Computed values

HSE06 on r2SCAN geometries predicts that an O atom (bonded to 3 In at 2.10 to 2.14 Å) in amorphous InGaZnO4 (cooled at 3 K/ps) (defect-free, quenched sample 4) (remark: such values missed their lab check; a learned potential made the glass) has a quadrupole coupling C_Q of ¹⁷O of 4.46 MHz.